crystal & symmetry & case & functional & result \\
\hline
AuAg₂ & I4/mmm & - & HSEsol & D(E) averaged from about 0.4 eV below to about 0.4 eV above E_F 0.237 states/eV per atom \\
MgLa₂Zn₃In₄ & C222 & Ge substituting for In (Ge_In) (site 2 of 3), 1-in-12 replacement & DFT-PBEsol & substitutional energy 0.1 eV \\